Calculations on monoclinic bismuth vanadium oxide BiVO3 [P21/c, no. 14] with r2SCAN+U, with HSE06's ε∞ yield a highest Γ-point phonon frequency including LO–TO splitting of 650 cm-1 and a greatest of the three principal refractive indices of 2.57.
Calculations on trigonal In2PTe [P-3m1, no. 164] with r2SCAN+rVV10 yield a computed Kane energy EP of the lowest direct interband transition of 2.87 eV.
Calculations on a (1 0 7)-oriented surface of tetragonal K-Au-Ga compound KAu8Ga14 [I4/mmm, no. 139] with r2SCAN+rVV10 yield a γ_surf of 0.92 J m⁻².
Calculations on a (10-11)-oriented surface of rhombohedral Ru2Se3S [R-3, no. 148] with r2SCAN+rVV10 yield a γ_surf of 1.32 J m⁻².
Calculations on orthorhombic calcium copper platinum oxide CaCuPt2O6 [Cmmm, no. 65] (temperature: 300) with Boltzmann equation in the hybrid HSE06 yield an avg. phonon linewidth/frequency (300 K, BTE, HSE06) of 0.68 % and a coherence (tunnelling) conductivity normalised to total κL at 300 K (HSE06 + BTE) of 0.44 %.
Calculations on hexagonal Na-Hg compound NaHg8 [P6/mmm, no. 191] with DFT (r2SCAN) yield a computed energy band gap of 0.00 eV.
With hybrid DFT (HSE06), we obtain for CaO [P63/mmc] a computed energy band gap of 5.55 eV. In the lab, CaO (Fm-3m) shows a band gap of 6.9 eV (direct, optical).
With DFT (r2SCAN), we obtain for Ag2Be9S10 [P-4m2] a calculated density of 3.28 g/cm³, an E_compound − E_competing phases of 55 meV atom⁻¹ and a cohesive energy per atom of 4.32 eV atom⁻¹.
With Boltzmann equation in r2SCAN+U+rVV10, we obtain for monoclinic aluminum molybdenum fluoride AlMoF6 [P21/c, no. 14] (remark: without scattering by spins) a minimum over directions of the lattice thermal conductivity κl at 300 K from Boltzmann transport using r2SCAN with a Hubbard U correction of 7.65 W/m·K, a lattice thermal conductivity anisotropy κ_max/κ_min at 300 K (r2SCAN+U, BTE) of 1.18 and a r2SCAN+U+rVV10 mean lattice thermal conductivity κl at 300 K of 8.1 W/m·K.
Calculations on the (10-11) surface of Tc4C [R-3m] with DFT (r2SCAN) yield a vacuum work function of 4.37 eV.
Calculations on orthorhombic hafnium oxide HfO2 [Pmn21, no. 31] with hybrid DFT (HSE06) yield a heat of formation of -3.59 eV atom⁻¹. When HfO2 (phase not stated) is measured, the formation enthalpy is -1113.7 kJ/mol.
With DFT (r2SCAN), we obtain for monoclinic Ca2MgZn4ON4 [P21/m, no. 11] a modulus of rigidity (G) of 78 GPa and a Young modulus of 196 GPa.